Crystal; Symmetry; Case; Method; Remark; Result; experiment
YTiSb; P4/nmm; -; PBEsol; -; formation energy -0.82 eV atom⁻¹; -
TiCo2ZnGe2; P-3m1; -; MACE-MPA-0 (machine-learned potential); -; V/N 13.4 A^3/atom; -
TiTa3C2P2; P3m1; -; vdW-DF-cx; -; calculated energy band gap 0.00 eV; -
Ti2CO; I41/amd; -; HSE06; without LO-TO splitting; highest-frequency Γ mode without LO–TO splitting 716 1/cm; -
CoCu2In2; P3m1; -; PET-OMat-S (machine-learned potential); without LO-TO splitting; highest-frequency Γ mode without LO–TO splitting 209 1/cm; -
La4Au2Zn5Ag; Fmm2; -; HSE03; -; DOS near EF (about ±0.4 eV) 0.713 states/eV per atom; -
Sr5ZnO6; C2/m; -; r²SCAN+D3(BJ)-ATM; -; CBM effective mass 0.37 m_0; -
CsRbTlInTe2; Pm; -; PBEsol+D3(BJ); -; calculated energy band gap 1.11 eV; -
KAuS; Cmcm; -; r²SCAN+D4; doubtful: it includes the strain energy of another functional's geometry; formation energy -0.88 eV atom⁻¹; -
Rb2In4IClBr4; Cmmm; -; r2SCAN; -; "crystallographic density Dx 3.953 g/cm3; mean nearest-neighbour (NN) spacing 3.280 Å; unit-cell parameter a 6.804 Å; b-axis lattice constant 20.19 Å; cell parameter along the c axis 6.804 Å; average distance d_avg from Cl to the 6 nearest atoms 3.366 Å"; -
MgTe; Cm; -; HSE06; -; calculated energy band gap 3.27 eV; MgTe (phase not stated): band gap = 3.5 eV (approximate)
La2SeO5; Aem2; at 2 GPa; r2SCAN; -; "lowest optical phonon frequency at Γ (imaginary shown as negative) -29.83 1/cm; ⟨ε∞⟩ 3.785; long-wavelength index of refraction (isotropic average) 1.945"; -
YAuLi; Cm; -; OFR2; -; calculated energy band gap 0.00 eV; -
CaCu4P2; R-3m; -; HSE06; -; DOS near EF (about ±0.2 eV) 0.098 states/eV per atom; -
BaAg2GeSSe3; P1; -2% uniaxial strain along [100]; PBEsol; -; V/N 24.9 A^3/atom; -
GeSe2; R-3m; -; rev-vdW-DF2; -; V/N 23.4 A^3/atom; -